Simulation summary

According to DD-PBE0 on HSE06 geometries, a K_{Al} center in wurtzite AlN (charge +1, spin 3/2, about C3v symmetry, nucleus: Al with 4 N at 1.86 to 1.91 Å, 1.91 Å from the atom with the most spin, mean of 3 alike) (remark: a state with opposed spins is lower; the ground state is unsure; the isotropic part lacks core polarization) has an isotropic component of the aluminum-27 hyperfine interaction of -7.54 MHz and an axial part b of the aluminum-27 hyperfine interaction (A∥ = A_iso + 2b) of 0.25 MHz.